When an O atom (bonded to 1 In, 1 Ga and 1 Zn; 3.53 Å from the defect) at interstitial H (charge -1; as H on metal; nearest metals Ga at 1.5 Å, Ga at 2.8 Å, Zn at 3.0 Å, Ga at 3.1 Å and Zn at 3.7 Å) in amorphous InGaZnO4 of low density (5.24 g/cm³) is calculated with r2SCAN (remark: such values missed their lab check; a learned potential made the glass; usually not the lowest form at this charge), the C_Q (e²qQ/h) of ¹⁷O is 5.31 MHz and the asymmetry parameter of the nuclear quadrupole interaction is 0.75.